First-principles data

Compound & Space group & Case & Theory & Remark & Result & measured \\
\hline
trigonal Se & P3221 & -0.8% biaxial strain in the (0001) plane & PBE+D3(BJ) & - & lattice strain Δd/d$_{0}$ of the (0001) planes 0.441 % & - \\
Ge$_{2}$Si & Cmcm & - & DFT-HSE06 & - & calculated E$_{g}$^dir 0.675 eV & - \\
Hf2ZrTiO8 & Pmm2 & at 5 GPa & SevenNet-0 (machine-learned potential) & - & atomic volume 10.7 Å³ per atom & - \\
Ti$_{3}$VS$_{5}$Se$_{3}$ & P3m1 & - & PBE+D3(BJ) & - & atomic volume 18.9 Å³ per atom & - \\
FeLa2BiO6 & R-3 & - & DFT-PBE & - & largest local spin magnetic moment μ$_{spin}$ 4.123 μB & - \\
LaSc$_{2}$Ga$_{3}$N$_{6}$ & P3m1 & - & PET-MAD-S 1.6 (machine-learned potential) & - & atomic volume 11.3 Å³ per atom & - \\
LiCuCl2 & P4/mmm & - & PET-MAD-S 1.6 (machine-learned potential) & - & atomic volume 16.5 Å³ per atom & - \\
NaTa3O8 & Pmmn & +2.4% uniaxial strain along [010] & DFT-PBEsol & - & conduction-band effective mass 1.02 mₑ & - \\
BaCa$_{2}$F$_{6}$ & P-3m1 & - & PET-MAD-S 1.6 (machine-learned potential) & - & C$_{44}$ 36.83 GPa & - \\
WAsBr & - & sheet, ε$_{biax}$ = -0.5% in plane & DFT (LDA) & - & work function φ 4.68 eV & - \\
rock salt niobium monocarbide & - & - & DFT-PBE & - & C$_{44}$ 173.9 GPa; polycrystalline Poisson's ratio ν (Hill average) 0.220; polycrystalline longitudinal sound velocity 8.687 km s⁻¹; transverse sound velocity v$_{t}$ of the polycrystalline aggregate 5.204 km s⁻¹; Debye temperature from elastic constants 762.1 K & C44 = 150 GPa (rock salt, single crystal), Poisson's ratio = 0.22 (cubic, 293 K), Debye temperature = 761 K (calorimetric, per gram-atom basis, average or preferred value, low-temperature heat capacity) \\
NbCo$_{2}$Pt & P4/mmm & [110] axis strained uniaxially by -1% & PET-OMat-S (machine-learned potential) & - & strain-induced change in total energy 1.467 meV/atom; σ (uniaxial, tension positive) -3.502 GPa & - \\
CuZnInSb$_{2}$ & Pmmm & - & DFT-r2SCAN & doubtful & electronic DOS g(E$_{F}$) 0.441 states/eV per atom & - \\
Nd$_{3}$Tl & Pm-3m & - & DFT-r2SCAN & - & net magnetization 2.90 μ_B/atom & - \\
GeSi$_{3}$O$_{8}$ & Immm & [010] axis strained uniaxially by -3% & DFT-PBEsol & - & unit cell dimension a 5.514 angstrom; lattice parameter b 5.802 angstrom; c 6.015 angstrom; density ρ 4.915 g/cc; ⟨d$_{NN}$⟩ 1.771 angstrom; minimum distance from Si to its nearest neighbors 1.747 angstrom & - \\
K$_{4}$CdP$_{2}$ & R-3m & [11-20] axis strained uniaxially by -0.8% & DFT-PBEsol & - & strain-induced change in total energy 0.183 meV/atom; σ (uniaxial, tension positive) -0.208 GPa & - \\
Mg$_{4}$As$_{2}$Se & P-6m2 & - & DFT-r2SCAN & - & E$_{f}$ -0.78 eV atom⁻¹ & - \\
Li$_{2}$ZnO$_{2}$ & P2$_{1}$/c & - & vdW-DF-cx & - & harmonic mean of the directional hole effective masses 1.097 mₑ & - \\
Zn2SeS & P-4m2 & - & PET-MAD-S 1.6+D3(BJ) (machine-learned potential) & - & bulk modulus 70 GPa & - \\
barium tetrafluorostannate & P4/nmm & under uniaxial strain of +3% in the [110] direction, other dimensions fixed & PBE+D3(BJ) & - & frequency of the lowest Γ-point optical mode (negative values denote imaginary frequencies) -32.94 cm⁻¹; average ε$_{∞}$ 3.093; isotropically averaged refractive index n(λ → ∞) 1.759 & - \\
NaMnBi & P4/nmm & - & DFT (LDA) & - & calculated E$_{g}$^dir 0.422 eV & - \\
Ta$_{6}$NbC$_{7}$ & R-3m & under 9 GPa & DFT-r2SCAN & - & unit cell dimension a 3.134 angstrom; c 53.73 angstrom; density ρ 13.76 g/cc; ⟨d$_{NN}$⟩ 2.213 angstrom; minimum distance from C to its nearest neighbors 2.203 angstrom; distance from C to its farthest first-shell neighbor 2.227 angstrom & - \\
ScAl5N6 & P3m1 & - & DFT-PBEsol & - & ε(0) 9.7 & - \\
Co15Al4 & P4/mmm & -2% biaxial strain in the (001) plane & MEAM (force field) & - & atomic volume 11.8 Å³ per atom & - \\
Fe$_{3}$SnC & Pm-3m & - & PET-OMat-S (machine-learned potential) & - & atomic volume 11.2 Å³ per atom & - \\
wurtzite cadmium selenide & - & +1.6% biaxial (11-20) strain at constant perpendicular cell length & bond-order (force field) & - & strain-induced change in total energy 5.267 meV/atom; direction-averaged in-plane stress σ$_{ip}$ (positive for tension) 1.841 GPa & - \\
Pt$_{3}$PdGeSi$_{3}$ & Pm & - & vdW-DF2 & - & atomic volume 17.6 Å³ per atom & - \\
Mg$_{3}$SnGe$_{2}$Si$_{2}$N$_{8}$ & P1 & - & DFT-PBEsol & doubtful & conduction-band effective mass 1.28 mₑ & - \\
Ga4SbP3 & P-43m & - & GFN1-xTB (tight binding) & - & atomic volume 23.9 Å³ per atom & - \\
TiNb & Cmmm & under biaxial strain of +2% in the (010) plane & DFT-PBEsol & - & electronic density of states near the Fermi level (within about 0.2 eV) 1.796 states/eV per atom; average band velocity magnitude at E$_{F}$ 3.460 10⁵ m/s; strain-induced change in total energy 7.192 meV/atom; direction-averaged in-plane stress σ$_{ip}$ (positive for tension) 3.319 GPa & - \\
TiTaAl$_{2}$ & Pmmm & - & SevenNet-l3i5 (machine-learned potential) & - & E$_{f}$ -0.35 eV atom⁻¹ & - \\
Al$_{2}$PAs & R3m & - & DFT-PBE & - & ε(0) 11.0 & - \\